First-principles data

compound  system  functional  remark  ¹⁷O quadrupolar coupling constant C_Q [MHz]
amorphous InGaZnO4 of low density (5.24 g/cm³)  O atom (bonded to 1 In, 2 Ga and 1 Zn at 1.83 to 2.65 Å), defect-free, quenched sample 8  r²SCAN with semicore states  such values missed their lab check; a learned potential made the glass  -3.32